Sr<sub>2</sub>TiN<sub>2</sub>Cl<sub>2</sub> (I4/mmm) by PBE (remark: doubtful: the gap is so narrow that the bands may be crossed or inverted) → calculated E<sub>g</sub> (direct) 0.408 eV
CdInAlO<sub>4</sub> (R3m), cell parameters taken from MgInAlO<sub>4</sub> by PBE0 → calculated E<sub>g</sub> (direct) 3.824 eV
WMoS<sub>3</sub>Se (P3m1) by HSE06 → calculated E<sub>g</sub> (direct) 1.626 eV
Sc<sub>4</sub>InN<sub>5</sub> (Immm), biaxially strained by +1.5% in the (001) plane by r2SCAN → calculated E<sub>g</sub> (direct) 1.285 eV